First-principles data

r2SCAN gives Li4NCl (space group No. 166) a depth of the self-trapped hole's level of 0.68 eV and a hole self-trapping energy of 0.042 eV.
r2SCAN predicts that Ga2Ra3O6 (space group No. 139) has a bulk modulus of 96 GPa.